We ran r²SCAN+rVV10 on Ba2Zn3Bi4 (Cmce) and found that its plasma frequency is 2.86 eV, its rms Fermi velocity is 5.35 ×10⁵ m/s, its resistivity times mean free path is 39.1 ×10⁻¹⁶ Ω m², its lowest plasma frequency is 1.21 eV, its highest plasma frequency is 4.44 eV and its resistivity times mean free path along best axis is 19.3 ×10⁻¹⁶ Ω m².

When Hf4Ni3Pt (Pmm2) is calculated with DFT-r2SCAN, the plasma frequency is 3.61 eV, the rms Fermi velocity is 3.92 ×10⁵ m/s, the resistivity times mean free path is 15.9 ×10⁻¹⁶ Ω m², the lowest plasma frequency is 3.15 eV, the highest plasma frequency is 4.19 eV and the resistivity times mean free path along best axis is 12.1 ×10⁻¹⁶ Ω m².

We ran r²SCAN+rVV10 on Zn2InSb2 (I4/mmm) and found that its plasma frequency is 5.39 eV, its rms Fermi velocity is 9.40 ×10⁵ m/s, its resistivity times mean free path is 16.4 ×10⁻¹⁶ Ω m², its lowest plasma frequency is 3.87 eV, its highest plasma frequency is 6.01 eV and its resistivity times mean free path along best axis is 13.4 ×10⁻¹⁶ Ω m².

When Zr9O2N4 (P-3c1) is calculated with DFT-r2SCAN, the plasma frequency is 2.67 eV, the rms Fermi velocity is 3.33 ×10⁵ m/s, the resistivity times mean free path is 23.9 ×10⁻¹⁶ Ω m², the lowest plasma frequency is 2.47 eV, the highest plasma frequency is 3.02 eV and the resistivity times mean free path along best axis is 18.7 ×10⁻¹⁶ Ω m².

We ran DFT-r2SCAN on Ag3Sn4 (C2/m) and found that its plasma frequency is 6.98 eV, its rms Fermi velocity is 10.6 ×10⁵ m/s, its resistivity times mean free path is 11.3 ×10⁻¹⁶ Ω m², its lowest plasma frequency is 6.71 eV, its highest plasma frequency is 7.12 eV and its resistivity times mean free path along best axis is 10.9 ×10⁻¹⁶ Ω m².

When Y3Fe7Ga2 (R-3m) is calculated with DFT-r2SCAN, the plasma frequency is 3.23 eV, the rms Fermi velocity is 3.38 ×10⁵ m/s, the resistivity times mean free path is 19.1 ×10⁻¹⁶ Ω m², the lowest plasma frequency is 2.92 eV, the highest plasma frequency is 3.78 eV and the resistivity times mean free path along best axis is 17.3 ×10⁻¹⁶ Ω m².

When LaPtAuSn2 (P4/nmm) is calculated with DFT-r2SCAN, the plasma frequency is 4.89 eV, the rms Fermi velocity is 7.84 ×10⁵ m/s, the resistivity times mean free path is 16.7 ×10⁻¹⁶ Ω m², the lowest plasma frequency is 3.95 eV, the highest plasma frequency is 5.30 eV and the resistivity times mean free path along best axis is 14.2 ×10⁻¹⁶ Ω m².

We ran DFT-r2SCAN on La8Ag2Ga (C2/m) and found that its plasma frequency is 2.38 eV, its rms Fermi velocity is 2.75 ×10⁵ m/s, its resistivity times mean free path is 25.5 ×10⁻¹⁶ Ω m², its lowest plasma frequency is 2.25 eV, its highest plasma frequency is 2.50 eV and its resistivity times mean free path along best axis is 22.6 ×10⁻¹⁶ Ω m².